Calculated properties

Crystal	System	Method	Remark	O-O distance in the transition state (breaking bond) [Å]	Magnitude of the transition state's imaginary frequency (rigid slab) [cm-1]	Net Bader charge on the adsorbate in the transition state [e]	Zero-point correction to the forward barrier [eV]
O–O bond cleavage (O2* → 2 O*) on Ru(0001) at a Cp precoverage of 1.9 per nm²	lateral cell area: 1.59 nm²	rev-vdW-DF2	the saddle is mainly another motion than the bond's breaking	1.45	81	-0.91	-0.01
H2O2(a) → 2 OH(a) over Rh(111)	-	rev-vdW-DF2	the saddle is mainly another motion than the bond's breaking	1.52	81	-0.01	-0.01